Calculated properties

Formula & Case & Theory & Remark & Log10 of the equilibrium fractional coverage by the intact molecule, ignoring reactions (250 °C) \\
\hline
methylated amorphous SiO$_2$ with 2.8 Si-CH$_3$/nm² and 1.4 OH/nm² (model of SiOCH) & bis(ethylcyclopentadienyl)ruthenium adsorbed on a full inhibitor layer of octylphosphonic acid (bound by OctPO3H2 + OH* → PC8H18O3* + H2O; 0.7 per nm²), lateral cell area 1.45 nm², under 10 Pa of gas & transition-state theory on r2SCAN+rVV10 & not checked against measurements; one patch of a glass that a learned potential made; the slab may have a lower form; with estimated vibrations & -6.6 \\